DFT results

compound, space group, theory, remark, "energy of mixing ΔE_mix (reference states: Sn3ZnO4 and Ge3ZnO4, both in space group Pmm2) [meV per atom]"
monoclinic Sn2GeZnO4, Pm, SevenNet-0 (machine-learned potential), doubtful: it includes the strain energy of another functional's geometry, 3.619